{"compound": "BaRuO3", "space_group": "P3m1", "method": "DFT (r2SCAN)", "remark": "elastically unstable", "density [g/cm³]": 6.50}
{"compound": "Fe2Pd5Pt4", "space_group": "P2/m", "method": "DFT (r2SCAN)", "magnetisation [T]": 0.67, "spin polarisation at Fermi level [%]": -38}